Calculated properties

* Rb3KI4 (space group Cmmm): DFT (r2SCAN) hole mass (harmonic mean over directions) 1.186 m_e
* rhombohedral AsGaIn3Sb3 (space group R3m, #160): DFT (r2SCAN) energy of formation -0.25 eV per atom
* Pt8NiPd (space group P4/m), +0.8% biaxial strain in the (001) plane: DFT-PBEsol net moment 0.15 μB per atom
* monoclinic S2Sb2Te (space group C2/m, #12): DFT (LDA) (remark: doubtful: it includes the strain energy of another functional's geometry) energy of formation -0.18 eV per atom